First-principles data

Task: estimate the r²SCAN with HSE06 band edges result for interstitial Cu in Y3CuO6 (P-1) (remark: further charges may be stable).
Answer: (2+/3+) level relative to the valence band maximum 0.52 eV, (2+/3+) level's depth below the conduction band minimum 1.74 eV, (+/2+) level relative to the valence band maximum 1.48 eV and (+/2+) level's depth below the conduction band minimum 0.78 eV

Task: estimate the HSE06 result for a N dopant on a Se site (N_{Se}) in CaGa₂Se₄ (Fddd, No. 70) (Wyck. 32h, x/a = 0.0, y/b = 0.09, z/c = 0.25) (remark: further charges may be stable).
Answer: acceptor ionization energy (-/0) 0.68 eV and (-/0) level's depth below the conduction band minimum 2.35 eV

Task: estimate the DD-RSH-CAM result for a S-on-Zn antisite (S_{Zn}) in cubic ZnIn₂S₄ (Fd3̄m, No. 227).
Answer: (3+/4+) level relative to the valence band maximum 0.25 eV, (3+/4+) level's depth below the conduction band minimum 2.52 eV, (2+/3+) level relative to the valence band maximum 0.53 eV, (2+/3+) level's depth below the conduction band minimum 2.24 eV, (+/2+) level relative to the valence band maximum 0.77 eV and (+/2+) level's depth below the conduction band minimum 2.00 eV

Task: estimate the HSE06 result for N on O's site next to a vacancy of O in cubic Sc2O3 (Ia-3).
Answer: (2+/4+) level relative to the valence band maximum 1.46 eV, (2+/4+) level's depth below the conduction band minimum 4.24 eV, (+/2+) level relative to the valence band maximum 1.64 eV, (+/2+) level's depth below the conduction band minimum 4.06 eV, (0/+) level relative to the valence band maximum 3.87 eV and donor ionization energy (0/+) 1.82 eV

Q: What does r²SCAN+rVV10 with HSE06 band edges give for a Mg dopant on an In site (Mg_{In}) in ZnIn₂Se₂S₂ (P1, No. 1) (Wyckoff position 1a (0.5, 0.49, 0.0)) (remark: further charges may be stable)?
A: The acceptor ionization energy (-/0) is 0.45 eV and the (-/0) level's depth below the conduction band minimum is 1.73 eV.

Q: What does r²SCAN with HSE06 band edges give for a Cl dopant on an O site (Cl_{O}) in Ruddlesden-Popper Sr₂HfO₄ (Wyckoff 4e, x = 0, y = 0, z = 0.16) (remark: The perfect crystal gains by a distortion that a defect or a carrier set off in another calculation, so it is probably unstable at 0 K, and these numbers are for the undistorted form)?
A: The (0/+) level relative to the valence band maximum is 5.26 eV and the donor ionization energy (0/+) is 0.00 eV.

Task: estimate the r²SCAN with HSE06 band edges result for a Zn self-interstitial (Znᵢ) in cubic spinel ZnIn₂O₄ (remark: further charges may be stable).
Answer: (+/2+) level relative to the valence band maximum 2.84 eV, (+/2+) level's depth below the conduction band minimum 0.11 eV, (0/+) level relative to the valence band maximum 2.92 eV and donor ionization energy (0/+) 0.03 eV

Q: What does DD-RSH-CAM give for a Li dopant on a Sr site (Li_{Sr}) in SrV₂O₆ (C2/m, No. 12) (remark: further charges may be stable; The perfect crystal gains by a distortion that a defect or a carrier set off in another calculation, so it is probably unstable at 0 K, and these numbers are for the undistorted form)?
A: The (-/2+) level relative to the valence band maximum is 2.32 eV and the (-/2+) level's depth below the conduction band minimum is 2.98 eV.